Simulation summary

Bi₃NbO₇ (001) surface (space group No. 20), top layer O, then O and BiNb, from the bulk band edges by r²SCAN -> CBM depth below vacuum 3.5 eV
Ba3P2 (space group Ia-3), (111) surface, ending in 3 Ba over 3 Ba and 3 Ba, from the bulk band edges by HSE -> CBM depth below vacuum 1.1 eV
La₅Si₂BO₁₃ (010) surface (space group No. 6), top layer half a plane of La, then 2 O, from the bulk band edges by HSE -> CBM depth below vacuum -1.0 eV
BaZnMnF₆ (10-11) surface (space group No. 149), top layer F, then F and Mn, from the bulk band edges by HSE -> CBM depth below vacuum 1.9 eV
La₂Zn₂O₅ (100) surface (space group No. 62), top layer 2 O, then O, from the bulk band edges by r²SCAN -> CBM depth below vacuum 2.1 eV
AgGaGeO₄ (110) surface (space group No. 82), top layer O, then AgGa, from the bulk band edges by r²SCAN -> CBM depth below vacuum 5.4 eV
Sr₃ZnPtO₆ (01-12) surface (space group No. 167), top layer O, then Sr, from the bulk band edges by r²SCAN -> CBM depth below vacuum 1.9 eV
Ba₃V₄O₁₃ (100) surface (space group No. 15), top layer Ba, then 2 O, from the bulk band edges by HSE -> CBM depth below vacuum 2.0 eV
Nd4Ni3O8 (space group I4/mmm), (101) surface, ending in NiO over NiO and O, from the bulk band edges by r2SCAN+U (remark: 4f levels left out) -> CBM depth below vacuum 3.3 eV
T-La₂CuO₄ (103) surface (space group No. 139), top layer half a plane of O, then O and La, from the bulk band edges by r²SCAN -> CBM depth below vacuum 3.7 eV
BaSr2Y6O12 (space group P-6), (11-20) surface, ending in half a plane of BaSr2 over 2 O and O, from the bulk band edges by r²SCAN -> CBM depth below vacuum 0.3 eV
Gd₃CdAlS₇ (10-10) surface (space group No. 173), top layer half a plane of Cd, then S, from the bulk band edges by HSE -> CBM depth below vacuum 2.5 eV